Task: estimate the DFT-r2SCAN result for ZrMoZn [R-3m].
Answer: mean Bader basin volume V_Bader of Zr 16.0 Å^3, mean Bader basin volume V_Bader of Mo 19.9 Å^3 and mean Bader basin volume V_Bader of Zn 16.8 Å^3

Task: estimate the DFT-HSE06 result for C30H41KO6Si [R3m].
Answer: computed Eg^dir 3.92 eV and computed band gap with SOC 3.90 eV

Task: estimate the r2SCAN+rVV10 result for MnTi2S6 [P-3m1].
Answer: mean local plus induced spin moment per Mn atom 3 Bohr magnetons

Task: estimate the r2SCAN+U result for Fe3OF7 [Cc].
Answer: O-site Vzz -2.78 ×10²¹ V/m², EFG asymmetry parameter η at the O site 0.24, abs(CQ) for O 1.72 MHz and highest NQR transition frequency for O 0.510 MHz